First-principles data

[PW91] AlAs, (001) film, ~8 Å thick: work function = 4.80 eV
[DFT (PBE)] TaNbC2 [#187], (11-20)-oriented surface, film 4.7 angstroms in thickness: work function = 4.15 eV
[DFT (PBE)] VCoSi [#216], (1 1 0)-oriented surface, film 7.7 angstroms in thickness: work function = 4.39 eV
[DFT (PBE)] PdZnAl [#216], (1 1 0)-oriented surface, film 10.4 angstroms in thickness: work function = 4.29 eV